Simulation summary

Q: What does HSE06 give for Cd3Zn3S2TeSe3 (Pm) (remark: doubtful: it includes the strain energy of another functional's geometry)?
A: The ΔH_mix relative to Cd3Zn3S2Se4 (Pm) and Cd3Zn3S2Te4 (Pm) is -8.211 meV/atom.

Task: estimate the LDA result for Cd3Zn3S2Te2Se2 (Pm) (remark: doubtful: it includes the strain energy of another functional's geometry).
Answer: ΔH_mix relative to Cd3Zn3S2Se4 (Pm) and Cd3Zn3S2Te4 (Pm) 1.085 meV/atom